Calculated properties

GGA-PBE run on rhombohedral GeSi9 (R3m), neutral vacant Si site (Va_Si) (site 8 of 9), supercell of 40 atoms, under germanium-rich conditions (remark: doubtful: it includes the strain energy of another functional's geometry) finished: ΔEf = 3.13 eV